Simulation summary

| Formula | Space group | Case | Functional | Remark | Result | measured |
|---|---|---|---|---|---|---|
| W3MoTe8 | P-6m2, No. 187 | - | PBEsol0 | - | computed largest eigenvalue gap in the neighborhood of the Fermi level 1.931 eV; computed energy gap between occupied and unoccupied states 1.931 eV | - |
| LaBC | I4mm, No. 107 | Lu substitutional on La (LuLa), 1/8 substitution | rev-vdW-DF2 | - | substitution energy -0.26 eV | - |
| Al2PAs | P3m1, No. 156 | S substitutional on P (SP) (site 3 of 3), 1/12 substitution | r²SCAN | - | computed largest eigenvalue gap in the neighborhood of the Fermi level 1.355 eV; computed energy gap between occupied and unoccupied states 0.000 eV | - |
| Sn2S3Te | R-3m | neutral H interstitial, 24-atom cell, from the pure elements | r²SCAN | doubtful: it includes the strain energy of another functional's geometry | E_form 0.46 eV | - |
| In2AlP3 (010) | Cc, No. 9 | 12.2 Å thick film | HSE06@PBE | - | ionization energy 5.81 eV | - |
| Sb2S3 | R-3m | sheet, 1 layer | HSE06@PBE | - | ionization energy 6.05 eV | - |
| AgInCl4 | C2/m, No. 12 | - | PET-OMat-S+D3(BJ) (machine-learned potential) | - | lowest ω_opt(Γ) (< 0 if imaginary) 31.50 cm⁻¹ | - |
| MoTe2 | - | As substitutional on Te (AsTe) in a sheet, dopant: As, 4.17% | r²SCAN | - | thickness between the outermost atoms 3.716 angstrom; mean dopant-site bond length (CN = 3) 2.564 angstrom; relative variation of the area per atom -0.787 % | - |
| GeSiO4 | P21 | (001) surface, 14.1 Å film | HSE06@PBE | - | computed minimum direct energy gap 4.900 eV | - |
| ScGeBiTe4 | R3m | sheet, 1 layer | HSEsol | - | computed energy gap 1.24 eV | - |
| γ-GaSe | R3m | - | PBE+D3(BJ) | - | electron effective mass 0.11 m₀ | GaSe (hexagonal, P63/mmc): electron mass = 0.5 m_e (in the basal plane) |
| Si3Ge3N8 | R-3m, No. 166 | - | revPBE | - | average volume per atom 9.5 Å³ per atom | - |
| Pb2Ge5Si5 | P3m1, No. 156 | neutral Si vacancy (VSi) (site 3 of 5), relative to the pure elements, supercell of 36 atoms | PET-MAD-S 1.6 (machine-learned potential) | - | E_form 3.48 eV | - |
| HgZnSeTe | R3m | (11-20) surface, 8.5 Å film | PBE | - | electron affinity 3.61 eV | - |
| AlIn2GaN4 | P-42m | - | PBE+D3 | - | mixing energy relative to AlIn3N4 and AlGa3N4 in the P-43m structure 23.03 meV per atom | - |
| Zn2SeTe (11-20) | P3m1, No. 156 | 10.3 Å thick film | PBE | - | electron affinity 3.62 eV | - |